Calculated properties

## cubic NbOZr3 (Pm-3m, no. 221)
r2SCAN+rVV10 results
modulus of elasticity in shear: 67 GPa
Young's modulus (Y): 174 GPa

## tetragonal CdHgS2 (P-4m2, no. 115)
DD-r2SCANH with spin-orbit coupling results
theoretical energy gap: 1.4 eV

## monoclinic GeC6As2H18Cl4 (P2_1/c, no. 14), (1 1 0)-oriented surface
r2SCAN+rVV10 results
surface formation energy: 0.2 J m⁻²

## IrNb15S32 (P1)
r2SCAN results
cell volume per atom: 21 A^3/atom